{"formula": "BF6InSn", "sg": "C2, monoclinic", "xc": "r2SCAN+rVV10", "interlayer spacing in the crystal [Å]": 6.52, "shortest interatomic distance between layers [Å]": 3.23}
{"formula": "Ba5SrO6", "sg": "C2/m", "case": "O vacancy, site 8j at 0.24 0.34 0.74", "xc": "hybrid DFT (HSE06)", "remark": "further charges may be stable", "ε(+2/+1) − E_v [eV]": 2.41, "E_c − ε(+2/+1) [eV]": 1.07}